Task: estimate the LDA (VWN) result for SbTaP₂I₂ [P6̄m2] (at a pressure of 2 GPa).
Answer: DOS within ~0.2 eV of E_F 0.410 states/eV per atom